Relaxed structures from a DFT study of these cases:
- H2 adsorbed on amorphous WO3 with 4.1 OH per nm² (a model of tungsten's native oxide), carrying the product of O-H* + MoO2Br2 → O-MoO2Br* + HBr
- the reaction MoO2Br* + H2 → MoHO2* + HBr on amorphous WO3 with 4.1 OH per nm² (a model of tungsten's native oxide), carrying the product of O-H* + MoO2Br2 → O-MoO2Br* + HBr
- the reaction MoO2Br* + H2 → MoHOBr(OH)* on amorphous WO3 with 4.1 OH per nm² (a model of tungsten's native oxide), carrying the product of O-H* + MoO2Br2 → O-MoO2Br* + HBr
- the reaction MoO2Br* + H2 → (MoO2Br·H2)* (with its H-H bond parted) on amorphous WO3 with 4.1 OH per nm² (a model of tungsten's native oxide), carrying the product of O-H* + MoO2Br2 → O-MoO2Br* + HBr

They can include metastable forms and reference structures, such as a clean host or a free molecule. Learned potentials proposed many of the starting structures, and made any amorphous part.

A slab (BrH7MoO77W24), relaxed in r2SCAN+rVV10 with the first 41 atoms held:
110
Lattice="13 0 0 -6.5 11.2583 0 0 0 30" pbc="T T F"
O 9.265 6.312 6
O 4.03 7.802 6.834
O 5.082 1.396 6.901
O 6.802 7.093 6.996
W 8.525 6.497 7.505
O 9.619 2.319 7.848
W 5.19 7.299 7.954
O -4.59 11.031 8.09
O 8.461 4.839 8.161
O -3.351 7.589 8.39
W 5.209 1.922 8.495
O -0.436 8.037 8.542
O 4.078 3.421 8.591
O 6.772 2.964 8.651
O 0 2.267 8.779
O 4.562 5.848 8.786
O 1.914 5.646 9.039
W 8.707 3.062 9.056
O 5.324 8.605 9.173
O 6.236 0.538 9.312
O -2.498 9.728 9.434
O 3.776 1.086 9.534
O 7.17 6.813 9.628
W -1.751 8.041 9.59
W 3.144 4.679 9.686
W -3.952 10.958 9.659
O -5.116 9.355 10.006
O -2.032 6.262 10.066
O 8.383 1.628 10.191
O 9.856 3.882 10.182
O 2.038 3.284 10.321
W 0.402 2.379 10.408
O 1.269 0.734 10.642
W 6.707 8.163 10.662
O -0.513 4.042 10.75
W 7.045 0.512 11.014
O 11.819 1.503 11.228
O 2.555 7.682 11.188
O 1.342 10.29 11.179
O 3.686 5.254 11.292
O -0.996 8.367 11.286
O 5.692 9.838 11.309
W -1.934 4.945 11.433
O 5.278 7.298 11.64
O 5.361 0.182 11.718
O -3.505 10.384 11.759
O 9.25 5.741 12.013
O 7.765 7.885 12.188
W 5.141 11.233 12.23
O -1.009 6.096 12.44
W 3.579 7.032 12.365
O 7.253 1.626 12.54
O 3.212 1.693 12.577
O 3.494 10.949 12.72
O 0.638 2.824 12.843
O 10.583 3.722 12.754
W 3.869 0.164 12.916
W -0.715 8.16 13.183
W 8.742 6.796 13.362
O 1.006 8.653 13.369
O 2.361 5.999 13.46
O -2.706 7.666 13.456
O 3.592 8.433 13.58
O -1.378 9.695 13.644
O 6.152 11.176 13.678
O 7.225 5.88 14
O 4.647 5.834 14.065
O 5.25 0.933 14.199
W 6.775 1.85 14.379
O 8.654 2.781 14.439
O 6.121 3.476 14.357
O 1.429 11.209 14.404
W 0.731 3.249 14.524
W 2.409 9.747 14.456
O -3.742 10.914 14.481
O 11.001 1.74 14.599
W 10.173 3.657 14.642
O 9.651 5.396 14.605
O 2.612 3.493 14.69
O -0.9 4.072 14.759
O -0.562 7.162 14.836
O 8.184 8.195 14.831
W 3.108 5.297 15.08
H -1.381 6.699 15.066
O 3.982 10.466 15.342
W 6.114 5.428 15.442
H 0.501 5.791 15.4
O 0.461 1.774 15.48
O 1.125 5.039 15.53
W 11.788 0.484 15.636
W -4.659 9.806 15.587
O 1.833 8.978 15.879
O 6.72 10.484 16.133
O 6.959 1.628 16.197
O 4.479 4.637 16.152
O 2.921 6.727 16.194
H 2.338 7.536 16.226
O 6.062 6.906 16.269
O 10.275 3.489 16.536
O 7.315 4.516 16.521
H 7.589 1.3 16.866
O -3.719 9.592 16.98
O 11.353 1.1 17.183
H 7.656 4.708 17.411
O 8.829 1.405 18.11
Mo 9.851 2.757 18.205
H 5.86 2.874 18.415
O 8.863 4 18.789
H 6 3.09 19.113
Br -1.479 2.608 19.934
